At the SevenNet-l3i5 (machine-learned potential) level, Pb2Y2ZnW2O12 (R-3) (+0.5% (0001) biaxial strain) shows a mean atomic volume of 13 Å3/atom.

At the r2SCAN+D4 level, Ga3Al3P4N2 (P3m1) shows a mean atomic volume of 17 Å3/atom.

According to r²SCAN, ordered GaSb0.5As0.5 (Imm2) has a mean atomic volume of 27 Å3/atom.

At the revTPSS level, HgMg2S2Te (P3m1) (uniaxial strain ε = +0.5% along [0001]) shows a mean atomic volume of 27 Å3/atom.

According to PBEsol, CoCu11 (C2/m) (+4.5% (010) biaxial strain) has a mean atomic volume of 12 Å3/atom.

According to mBEEF, Pd6S (R-3m) has a mean atomic volume of 15 Å3/atom.

According to vdW-DF-cx, MgLi2SiTe4 (I-42m) has a mean atomic volume of 31 Å3/atom.

At the rVV10 level, TiSnS2Se2 (C2/m) (-0.8% (100) biaxial strain) shows a mean atomic volume of 23 Å3/atom.

According to PBEsol, Sr2Os4GeP3 (Amm2) has a mean atomic volume of 18 Å3/atom.

At the SevenNet-0+D3(BJ) (machine-learned potential) level, Sc4InAl2N7 (R-3m) (pressurized to 4.5 GPa) shows a mean atomic volume of 10 Å3/atom.

According to PET-MAD-S 1.6 (machine-learned potential), TaRh2Al (P4/mmm) (uniaxial strain ε = -2% along [110]) has a mean atomic volume of 14 Å3/atom.

At the PBEsol level, CoCuAl6 (P-6m2) shows a mean atomic volume of 14 Å3/atom.

At the rev-vdW-DF2 level, Sc6SiC2I6 (C2/m) shows a mean atomic volume of 25 Å3/atom.

According to r²SCAN, In6PAs5 (R3) has a mean atomic volume of 28 Å3/atom.

According to PBEsol, CsLaSn2O6 (P4/mmm) (uniaxial strain ε = -1% along [001]) has a mean atomic volume of 14 Å3/atom.

At the r2SCAN+D3(BJ) level, Li2PdBr6 (R-3) shows a mean atomic volume of 25 Å3/atom.